Calculated properties

[PET-OMat-S (machine-learned potential)] Pd3W3SiGe2 (space group P-6, #174) (remark: doubtful: the cell and its end members may not have kept one structure): mixing energy relative to WPdGe and WPdSi in the P-62m structure = -8.346 meV atom⁻¹
[PW91] (010)-oriented ordered MoGe0.5Si1.5 surface (space group Amm2, #38), 9.1 Å slab (remark: doubtful: it includes the strain energy of another functional's geometry): surface energy σ = 1.97 J m-2